Computed values

Formula & Case & Method & Remark & Result \\
\hline
solid Ru3(CO)10(NO)2 & molecular crystal, space group P21/c, 4 formula units per primitive cell & rev-vdW-DF2 & the crystal wasn't fully relaxed & average Ru-C bond distance 1.931 Å; average Ru-N bond distance 2.056 Å; mean Ru-Ru bond length 2.913 Å; mean bridged Ru-Ru distance 3.193 Å; shortest intermolecular O···C distance 2.98 Å; shortest intermolecular O···N distance 3.06 Å \\
solid Ru(C14H15)(C5Me5) (C14H15 has SMILES Cc1c2c(c(C)[c-]3cccc13)CCC2) & molecular crystal, space group P-1, 2 formula units per primitive cell & rev-vdW-DF2 & - & average Ru-C bond distance 2.190 Å; shortest intermolecular C···H distance 2.59 Å; shortest intermolecular d(C···C) 3.17 Å; shortest intermolecular d(H···H) 2.12 Å \\
solid Ru(C13H19)2 (C13H19 has SMILES C=C(C)[CH-]C1=CCC2CC1C2(C)C) & molecular crystal, space group P21, 2 formula units per primitive cell, hypothetical packing copied from the Fe analogue & rev-vdW-DF2 & - & average Ru-C bond distance 2.218 Å; shortest intermolecular d(H···H) 2.02 Å; shortest intermolecular C···H distance 2.69 Å; shortest intermolecular d(C···C) 3.58 Å \\